PET-OMat-S+D3(BJ) (machine-learned potential) run on chalcopyrite GaAlAs2 (I-42d), (110) surface, 14.0 Å film finished: surface energy σ = 0.89 J/m2
HSE06@PBE run on ordered Ge0.5Si0.5O2 (Pc), (010) slab, 21.2 Å film finished: conduction band minimum below the vacuum level = 4.45 eV
SevenNet-l3i5 (machine-learned potential) run on CsClF6 (R-3) (remark: without LO-TO splitting) finished: maximum zone-center phonon frequency (no LO-TO splitting) = 560 cm-1
DFT-PBEsol run on Ag2Au (Immm), (100) slab, 10.0 Å film (remark: doubtful) finished: density of states within about 0.2 eV of the Fermi energy = 0.272 states/eV per atom
DFT (LDA) run on Al3FeTi2 (P63/mmc), manganese incorporated on the iron sublattice, 25% Mn finished: density of states within about 0.4 eV of the Fermi energy = 1.035 states/eV per atom, largest on-site spin moment = 0.000 Bohr magnetons
DFT-HSE06 run on Bi2ZnRa2 (C2/c), neutral bismuth vacancy defect, 30-atom cell finished: computed largest Eg near the Fermi energy = 0.540 eV, computed electronic gap between occupied and empty levels = 0.000 eV
DFT-r2SCAN run on OsBa2H6 (Fm-3m), neutral osmium vacancy defect, 36-atom cell finished: total spin magnetic moment of the cell = 2 Bohr magnetons, largest on-site spin moment = 0.612 Bohr magnetons
DFT-r2SCAN run on IrAsTe (Pmn21), neutral antisite iridium on the tellurium sublattice, 24-atom cell (remark: doubtful: the moment doesn't fit the electron count, so bands are partly filled on this k-mesh) finished: computed largest Eg near the Fermi energy = 0.387 eV, computed electronic gap between occupied and empty levels = 0.000 eV
DFT-HSE06 run on GeS2 (I-42d), manganese incorporated on the germanium sublattice, 1 in 10 finished: computed largest Eg near the Fermi energy = 1.163 eV, computed electronic gap between occupied and empty levels = 0.401 eV, total spin magnetic moment of the cell = 3 Bohr magnetons, largest on-site spin moment = 3.494 Bohr magnetons; vs lab value: undoped GeS2 (amorphous): optical gap = 3.2 eV (298 K, approximate)
DFT-HSE06 run on YAgSn, (10-10) film, about 8 Å thick finished: work function = 4.54 eV
DFT-PBEsol run on MgZr6Sn (P-6m2), neutral Zr vacancy (site 2 of 2), 24-atom cell, from the pure elements finished: formation enthalpy = 2.19 eV
DFT-HSE06 run on SnInHf4 (P4/mcc), (101) slab, 8.6 Å film finished: work function = 3.80 eV
DFT-PBEsol run on Ni2PtFe (I-4m2), (100) slab, 3.6 Å film finished: work function = 5.04 eV
DFT-HSE06 run on Ga3RhCa3Ge2 (P-62m), (10-10) slab, 11.9 Å film finished: work function = 2.93 eV
optPBE-vdW run on 413 MAX phase AlTi4N3, chromium incorporated on the aluminum sublattice, 12.5% Cr (remark: doubtful: the cell isn't fully relaxed) finished: computed electronic gap between occupied and empty levels = 0.000 eV
BEEF-vdW run on Ca6InO8 (Fm-3m), neutral Ca interstitial, 30-atom cell, from the pure elements (remark: doubtful: it includes the strain energy of another functional's geometry) finished: formation enthalpy = -7.83 eV